Calculated properties

A (0001)-oriented surface of In2S3 (space group R-3c, no. 167) (t_film = 8.8 Å) was studied in RPBE (remark: doubtful: it includes the strain energy of another functional's geometry), where its surface formation energy equals -0.07 J m-2. A (11-20)-oriented surface of GaAlN2 (space group R3m, no. 160) (t_film = 4.7 Å) was studied in PBE+D4 (remark: doubtful: it includes the strain energy of another functional's geometry), where its surface formation energy equals 2.55 J m-2. A (11-20)-oriented surface of MgZn3O4 (space group R3m, no. 160) (t_film = 4.8 Å) was studied in DFT (LDA) (remark: doubtful: it includes the strain energy of another functional's geometry), where its surface formation energy equals 1.34 J m-2. Within DFT (PBEsol), a (010)-oriented surface of Ti2SiGe (space group C2/m, no. 12) (t_film = 3.6 Å) is found to have a surface formation energy of 1.83 J m-2. Within DFT (PBE), a (110)-oriented surface of rock-salt SnSe (t_film = 6.3 Å) (remark: doubtful: it includes the strain energy of another functional's geometry) is found to have a surface formation energy of 0.43 J m-2. Within Stillinger-Weber (force field), the (010) surface of CdHg4ZnSe6 (space group Cm) (12.8 Å film) is found to have a surface formation energy of 0.54 J m-2. Within DFT (PBE), the (100) surface of VMoGe4 (space group P21/m) (18.9 Å film) (remark: doubtful: it includes the strain energy of another functional's geometry) is found to have a surface formation energy of 1.66 J m-2. Within SevenNet-0 (machine-learned potential), the (001) surface of CrB-type SrSi (space group Cmcm) (12.1 Å film) is found to have a surface formation energy of 0.51 J m-2. A (11-20)-oriented surface of Al2PAs (space group P3m1, no. 156) (t_film = 6.0 Å) was studied in PBE+D2 (remark: doubtful: it includes the strain energy of another functional's geometry), where its surface formation energy equals 0.94 J m-2. The (0001) surface of Sc3Al (space group P63/mmc) (5.0 Å film) was studied in DFT (LDA) (remark: doubtful: it includes the strain energy of another functional's geometry), where its surface formation energy equals 1.45 J m-2. A (11-20)-oriented surface of B2NP (space group R3m, no. 160) (t_film = 4.4 Å) was studied in DFT (PBE), where its surface formation energy equals 0.87 J m-2. Within DFT (r2SCAN), a (110)-oriented surface of rock-salt PbSe (t_film = 6.6 Å) is found to have a surface formation energy of 0.60 J m-2. A (11-20)-oriented surface of MgScAlO4 (space group R3m, no. 160) (t_film = 8.2 Å) was studied in rigid-ion Morse (force field), where its surface formation energy equals 1.64 J m-2. A (110)-oriented surface of NiAgCu2 (space group P4mm, no. 99) (t_film = 7.6 Å) was studied in EAM (force field), where its surface formation energy equals 1.31 J m-2. The (010) surface of W2MoGe3Si3 (space group Cm) (9.3 Å film) was studied in DFT (PBE), where its surface formation energy equals 1.89 J m-2. Within DFT (r2SCAN), the (010) surface of Al2GeSiO7 (space group Cm) (7.8 Å film) (remark: doubtful: it includes the strain energy of another functional's geometry) is found to have a surface formation energy of 1.81 J m-2. Within DFT (LDA), a (010)-oriented surface of IrAl3 (space group C2/m, no. 12) (t_film = 4.4 Å) (remark: doubtful: it includes the strain energy of another functional's geometry) is found to have a surface formation energy of 2.04 J m-2. Within MACE-MPA-0 (machine-learned potential), a (110)-oriented surface of AuGaAl (space group P4mm, no. 99) (t_film = 12.9 Å) is found to have a surface formation energy of 0.58 J m-2. A (10-10)-oriented surface of TiNbRu4Al2 (space group R-3m, no. 166) (t_film = 3.7 Å) was studied in WC (remark: doubtful: it includes the strain energy of another functional's geometry), where its surface formation energy equals 3.09 J m-2. A (0001)-oriented surface of β-Si3N4 (t_film = 5.9 Å) was studied in DFT (r2SCAN) (remark: doubtful: it includes the strain energy of another functional's geometry), where its surface formation energy equals 2.89 J m-2. When Si3N4 (phase not stated) is measured, the mean surface energy is 1.8 J/m² (powder, clean, not oxidised). Within EAM (force field), a (111)-oriented surface of L12 PdPt3 (t_film = 6.9 Å) is found to have a surface formation energy of 2.02 J m-2. Within DFT (PBE), a (11-20)-oriented surface of CoNiCu (space group P3m1, no. 156) (t_film = 4.9 Å) (remark: doubtful: it includes the strain energy of another functional's geometry) is found to have a surface formation energy of 2.52 J m-2. A (101)-oriented surface of LaRu2P2 (space group I4/mmm, no. 139) (t_film = 11.4 Å) was studied in PW91 (remark: doubtful: it includes the strain energy of another functional's geometry), where its surface formation energy equals 1.49 J m-2. A (11-20)-oriented surface of MgPbCSe (space group R3m, no. 160) (t_film = 3.9 Å) was studied in DFT (PBEsol), where its surface formation energy equals 0.46 J m-2. Within PW91, the (111) surface of alpha′-Ag3In (space group Pm-3m) (9.8 Å film) (remark: doubtful: it includes the strain energy of another functional's geometry) is found to have a surface formation energy of 0.57 J m-2. Within revPBE, the (001) surface of rock-salt YSb (space group Fm-3m) (12.2 Å film) (remark: doubtful: it includes the strain energy of another functional's geometry) is found to have a surface formation energy of 0.47 J m-2. Within WC, a (010)-oriented surface of In3PAsSb (space group Cm, no. 8) (t_film = 6.6 Å) (remark: doubtful: it includes the strain energy of another functional's geometry) is found to have a surface formation energy of 0.58 J m-2. Within DFT (PBE), the (010) surface of Ca2PbO4 (space group Pbam) (14.6 Å film) (remark: doubtful: it includes the strain energy of another functional's geometry) is found to have a surface formation energy of 1.15 J m-2. A (010)-oriented surface of Ge3SSeTe (space group Cm, no. 8) (t_film = 4.0 Å) was studied in PW91, where its surface formation energy equals 0.16 J m-2. A (0001)-oriented surface of 2H-Au (t_film = 17.0 Å) was studied in DFT (PBE) (remark: doubtful: it includes the strain energy of another functional's geometry), where its surface formation energy equals 0.65 J m-2. Experimentally, Au (fcc, Fm-3m) has a mean surface energy of 1.4 J/m². Within DFT (PBE), the (010) surface of Zn2SnO4 (space group Pbam) (4.9 Å film) is found to have a surface formation energy of 0.39 J m-2. A (110)-oriented surface of TiMoRe2 (space group Fm-3m, no. 225) (t_film = 6.6 Å) was studied in DFT (PBEsol) (remark: doubtful: it includes the strain energy of another functional's geometry), where its surface formation energy equals 3.57 J m-2.